Simulation summary

formula, space group, case, method, remark, result
GeCrTe3, -, "two-dimensional structure, biaxially strained in plane by +0.8%", rSCAN, -, largest single-site spin moment (m_max) 3.245 Bohr magnetons
rhombohedral Sr4La, R-3m, -, PET-OMAD-S (machine-learned potential), -, lowest Γ-point phonon frequency excluding acoustic modes (imaginary reported as negative) 23.13 cm^-1
CaHF, F-43m, on the lattice of CdHF, HSE06@PBE, -, calculated minimum direct band gap 6.643 eV
rock-salt silver fluoride, Fm-3m, "+2.4% [001] uniaxial strain, lateral dimensions fixed", PET-MAD-S 1.6 (machine-learned potential), -, lowest Γ-point phonon frequency excluding acoustic modes (imaginary reported as negative) 164.7 cm^-1
monoclinic Ni2PdFe3, C2/m, +2% (001) biaxial strain, WC, -, average DOS within approximately ±0.2 eV of the Fermi level 0.830 states/eV per atom; spin polarisation in the vicinity of the Fermi level -62.71 %; largest single-site spin moment (m_max) 2.852 Bohr magnetons
trigonal Mn2HgSeTe2, P3m1, -, DFT-LDA, not the ground state, total magnetic moment per atom 1.61 μB/atom
Re3Ru5, Pmm2, -, MACE-MPA-0 (machine-learned potential), -, lowest Γ-point phonon frequency excluding acoustic modes (imaginary reported as negative) 86.14 cm^-1
trigonal Co3Fe, P-3m1, ordered P-3m1 structure with 25% unlike-atom pairs, DFT (PBEsol), -, total magnetic moment per atom 1.74 μB/atom
trigonal ordered In0.5Ga0.5P0.5Sb0.5, P3m1, -, DFT (PBE), -, volume per atom 28.3 A^3/atom
trigonal Mg2AsCl, P3m1, -, GW (G0W0 from LDA), -, calculated minimum direct band gap 1.972 eV
cubic ordered K0.5Rb0.5Au, Fm-3m, -, DFT (PBE), doubtful: the gap is so narrow that the bands may be crossed or inverted, calculated minimum direct band gap 1.412 eV
monoclinic Ni3PdGe2Si2, Pm, P = 7.5 GPa, DFT (PBEsol), -, calculated bandgap energy 0.00 eV
rhombohedral Al8BC5, R-3m, "+1.6% [0001] uniaxial strain, lateral dimensions fixed", DFT (PBEsol), -, "elastic strain energy 2.750 meV/atom; uniaxial stress (+ tensile, − compressive) 4.706 GPa"
tetragonal Bi2MnSr, I-4m2, +2.25% uniaxial strain parallel to [110], MACE-MPA-0 (machine-learned potential), -, "elastic strain energy 2.126 meV/atom; uniaxial stress (+ tensile, − compressive) 0.978 GPa"
ZrMo2O8, -, "sheet, +1% biaxial strain in its plane", r2SCAN meta-GGA, -, mean nearest-neighbor separation 1.785 Å; thickness d from the bottommost to the topmost atom 6.856 Å; shortest center-to-vertex distance in the Mo coordination polyhedron 1.682 Å; first-shell Mo bond distance (max.) 1.803 Å
rhombohedral Sn3Pb4Se7, R-3m, +1% (0001) biaxial strain, vdW-DF, -, elastic strain energy 1.616 meV/atom; average in-plane stress (tensile positive) 0.687 GPa